Q: What does r2SCAN+rVV10 give for Ag substitutional at the S site of freestanding single-layer 2H-WS2?
A: The charge state with the lowest formation energy at midgap EF is 0.00 e.

Q: What does dielectric-dependent range-separated hybrid r2SCAN give for Bi adatom on freestanding monolayer 1T-PtSe2?
A: The charge state with the lowest formation energy at midgap EF is 0.00 e, the maximum stable charge state is 1 e and the lower limit of the stable charge-state range is -1 e.

Q: What does HSE06 hybrid DFT give for Au substitutional at the W site of freestanding single-layer 2H-WSe2?
A: The charge state with the lowest formation energy at midgap EF is 0.00 e, the maximum stable charge state is 1 e and the lower limit of the stable charge-state range is -1 e.

Task: estimate the r2SCAN+rVV10 result for Ag_Sn defect in a free-standing SnO monolayer.
Answer: charge state with the lowest formation energy at midgap EF -1 e

Q: What does dielectric-dependent range-separated hybrid r2SCAN give for N on S's site in free-standing monolayer MoS2 (2H) under 2% biaxial tension?
A: The charge state with the lowest formation energy at midgap EF is 0.00 e, the maximum stable charge state is 1 e and the lower limit of the stable charge-state range is -1 e.

Task: estimate the dielectric-dependent range-separated hybrid r2SCAN result for the F adatom on free-standing monolayer GeS (puckered).
Answer: charge state with the lowest formation energy at midgap EF -1 e, maximum stable charge state 1 e and lower limit of the stable charge-state range -1 e

Q: What does dielectric-dependent range-separated hybrid r2SCAN give for Ta substitutional at the Mo site of freestanding single-layer 2H-MoSe2 (remark: a charge is only barely stable)?
A: The charge state with the lowest formation energy at midgap EF is -1 e, the maximum stable charge state is 1 e and the lower limit of the stable charge-state range is -1 e.

Task: estimate the dielectric-dependent range-separated hybrid r2SCAN result for an Fe atom at an interstitial site inside a suspended 2H-MoTe2 monolayer.
Answer: charge state with the lowest formation energy at midgap EF 0.00 e, maximum stable charge state 1 e and lower limit of the stable charge-state range -1 e

Task: estimate the HSE06 hybrid DFT result for free-standing pentagonal PdSe2 ML with Ag on one Pd site.
Answer: charge state with the lowest formation energy at midgap EF 0.00 e, maximum stable charge state 1 e and lower limit of the stable charge-state range -1 e

Q: What does HSE06 hybrid DFT give for P on S's site in free-standing monolayer SnS (puckered)?
A: The charge state with the lowest formation energy at midgap EF is -1 e, the maximum stable charge state is 1 e and the lower limit of the stable charge-state range is -1 e.

Q: What does rev-vdW-DF2 give for Nb on W's site in free-standing monolayer WSi2N4?
A: The charge state with the lowest formation energy at midgap EF is -1 e.

Q: What does r2SCAN+rVV10 give for substitutional Cl on the P site in freestanding single-layer black phosphorus?
A: The charge state with the lowest formation energy at midgap EF is 0.00 e.

Task: estimate the HSE06 hybrid DFT result for Al_Ga defect in a free-standing GaTe monolayer.
Answer: charge state with the lowest formation energy at midgap EF 0.00 e and one and only stable charge state 0.00 e

Q: What does rev-vdW-DF2 give for W on Mo's site in free-standing monolayer MoSSe (Janus 2H)?
A: The charge state with the lowest formation energy at midgap EF is 0.00 e.

Q: What does HSE06 hybrid DFT give for OH-for-S substitution in a free-standing octahedral (1T) ZrS2 monolayer?
A: The charge state with the lowest formation energy at midgap EF is 1 e, the maximum stable charge state is 1 e and the lower limit of the stable charge-state range is 0.00 e.

Task: estimate the r2SCAN+rVV10 result for Bi_In defect in a free-standing InSe monolayer.
Answer: charge state with the lowest formation energy at midgap EF 0.00 e

Task: estimate the r2SCAN+rVV10 result for O_Se defect in a free-standing GaSe monolayer.
Answer: charge state with the lowest formation energy at midgap EF 0.00 e

Task: estimate the rev-vdW-DF2 result for an adatom of Sb on free-standing monolayer 1T-ZrSe2.
Answer: charge state with the lowest formation energy at midgap EF 1 e

Task: estimate the HSE06 hybrid DFT result for Cu adatom on freestanding monolayer 1T-SnS2 (remark: a charge is only barely stable).
Answer: charge state with the lowest formation energy at midgap EF 1 e, maximum stable charge state 1 e and lower limit of the stable charge-state range -1 e

Q: What does HSE06 hybrid DFT give for Ga_S defect in a free-standing GaS monolayer?
A: The charge state with the lowest formation energy at midgap EF is 0.00 e, the maximum stable charge state is 1 e and the lower limit of the stable charge-state range is -1 e.

Task: estimate the r2SCAN+rVV10 result for O2_N defect in free-standing single-layer h-BN.
Answer: charge state with the lowest formation energy at midgap EF -1 e

Task: estimate the r2SCAN+rVV10 result for an adatom of Sb on free-standing monolayer 1T-SnSe2 (remark: a further charge may be stable).
Answer: charge state with the lowest formation energy at midgap EF 1 e

Q: What does r2SCAN+rVV10 give for substitutional defect Zr_Hf in an unsupported 1T-HfS2 sheet one monolayer thick?
A: The charge state with the lowest formation energy at midgap EF is 0.00 e.

Q: What does HSE06 hybrid DFT give for substitutional defect H_Se in an unsupported 1T-HfSe2 sheet one monolayer thick?
A: The charge state with the lowest formation energy at midgap EF is 1 e, the maximum stable charge state is 1 e and the lower limit of the stable charge-state range is 0.00 e.